First-principles data

wurtsalt ZnZrN₂ (P3m1), biaxially strained by -1.5% in the (0001) plane; PBEsol on HSE06 bands+SOC; electron mobility at 300 K (mean over directions): 17.51 cm²/(V s); electron mobility at 300 K (in the strained plane, on average): 22.37 cm²/(V s); electron mobility at 300 K (normal to the strained plane): 7.786 cm²/(V s); hole mobility at 300 K (mean over directions): 119.2 cm²/(V s); hole mobility at 300 K (in the strained plane, on average): 148.6 cm²/(V s); hole mobility at 300 K (normal to the strained plane): 60.19 cm²/(V s)